DFT results

Al$_4$AgNi$_3$ (space group P4/mmm, No. 123), (110) face, 8.1-Å-thick slab
functional: r²SCAN+rVV10
remark: doubtful
density of states N(E) averaged over approximately E$_F$ ± 0.2 eV: 0.490 states/eV per atom

SnGe$_2$Si$_2$C (space group Cm, No. 8)
functional: LDA
remark: doubtful: it includes the strain energy of another functional's geometry
ΔE$_{mix}$ vs. Cm Ge$_3$Si$_2$C and Cm Sn$_3$Si$_2$C: 43.95 meV/atom

W$_3$MnB$_8$ (space group Pm, No. 6)
functional: SevenNet-l3i5 (machine-learned potential)
formation enthalpy: -0.38 eV per atom

NiPdGe (space group P4/nmm, No. 129), substitutional Cd on the Ni site, site fraction 1/8
functional: PBEsol
ΔE$_{sub}$: 2.50 eV

GaIn$_7$As$_7$Sb (space group Cm, No. 8), neutral native Ga interstitial, relative to the pure elements, supercell of 32 atoms
functional: r2SCAN
defect formation enthalpy ΔH$_f$: 2.31 eV

post-perovskite MgGeO3 (space group Cmcm), Fe substituting for Ge, 1 in 6
functional: PBEsol
net spin magnetization integrated over the cell: 2 μB
largest atomic spin magnetic moment: 1.590 μB

Al2PAs (space group I-42d)
functional: PBEsol
second-order elastic constant C$_{13}$: 60.32 GPa
second-order elastic constant C$_{33}$: 117.6 GPa
second-order elastic constant C$_{44}$: 55.41 GPa
Poisson's ratio ν$_H$ in the Hill approximation: 0.273
Vickers hardness (empirical model): 6.424 GPa
polycrystalline P-wave velocity: 6.657 km s⁻¹

NiCo$_3$SiGe (space group Pmn2$_1$, No. 31), (100) face, 7.4-Å-thick slab
functional: HSE06
remark: doubtful
electron work function: 4.60 eV